Calculated properties

Crystal	Space group	Case	Theory	Result
ordered ZrSn₀.₅Si₀.₅O₄	Pmmm, No. 47	-	SevenNet-0 (machine-learned potential)	incompressibility 210 GPa
PtReS₄	P2/m, No. 10	-	PBE+D3(BJ)	formation enthalpy -0.34 eV/atom
spinel copper cobalt sulfide	-	+1.6% biaxial strain parallel to (001)	DFT (PBEsol)	density of states N(E) averaged over approximately E_F ± 0.4 eV 0.521 states/eV per atom
CPbSiSn	P3m1, No. 156	-	revPBE	density of states N(E) averaged over approximately E_F ± 0.2 eV 0.309 states/eV per atom; Fermi-surface average of v_F 7.812 10⁵ m/s